First-principles data

Bi2Sn3I6 (space group P-3m1) by r2SCAN+rVV10 → density 5.80 g/cm³, energy above competing phases 20 meV/atom, cohesive energy 2.61 eV/atom
cubic TiAuAl (space group F-43m) by DFT (r2SCAN) → density 8.09 g/cm³, energy above competing phases 44 meV/atom, cohesive energy 4.40 eV/atom
Zr2RuPtBi2 (space group I-42d) by DFT (r2SCAN) → density 11.08 g/cm³, energy above competing phases -84 meV/atom, cohesive energy 5.38 eV/atom
tetragonal Cr4BeGaSi2 (space group I4/mcm) by DFT (r2SCAN) → density 5.69 g/cm³, cohesive energy 3.81 eV/atom, states at Fermi level 0.351 per eV per atom
orthorhombic Ca3Mn2FeGe3 (space group Cmme) by DFT (r2SCAN) → density 4.42 g/cm³, energy above competing phases 57 meV/atom, cohesive energy 3.75 eV/atom
trigonal Fe4ZrN5 (space group P3m1) by DFT (r2SCAN) → density 5.62 g/cm³, energy above competing phases 49 meV/atom, cohesive energy 5.31 eV/atom, states at Fermi level 0.09 per eV per atom
TiFeAs (space group P4/nmm) by DFT-PBEsol → density 7.36 g/cm³, states at Fermi level 0.93 per eV per atom
orthorhombic Y2CoZn (space group Pmn21) by DFT-PBE → density 5.78 g/cm³, energy above competing phases 28 meV/atom, cohesive energy 3.88 eV/atom, states at Fermi level 0.82 per eV per atom